BaMoS3 (C2/m); DFT-r2SCAN; atomic volume: 25.5 Å³ per atom
BaLaSbO5 (P21/c), no spin; DFT-r2SCAN; atomic volume: 14.7 Å³ per atom
CdAlGeAs3 (Cc); r²SCAN+rVV10; atomic volume: 24.1 Å³ per atom
VCu3P2 (P21); DFT-r2SCAN; atomic volume: 12.8 Å³ per atom
CdGaAsS (R3m); DFT-r2SCAN; atomic volume: 23.9 Å³ per atom
Y4TiF16 (P-1); r²SCAN+rVV10; atomic volume: 13.4 Å³ per atom
Ce2Al7 (Imma); DFT-r2SCAN; atomic volume: 20.3 Å³ per atom
Fe2ZrS7 (Cm); r²SCAN+rVV10; atomic volume: 20.2 Å³ per atom
Cd4TeSe3 (Cm); r²SCAN+rVV10; atomic volume: 29.8 Å³ per atom
Na3AgPd2Te4 (Cm); DFT-r2SCAN; atomic volume: 26.3 Å³ per atom
BaPbCr2O5 (Pca21); r²SCAN+U; atomic volume: 15.2 Å³ per atom
Sc2OsCd (Pm-3m); r²SCAN+rVV10; atomic volume: 18.6 Å³ per atom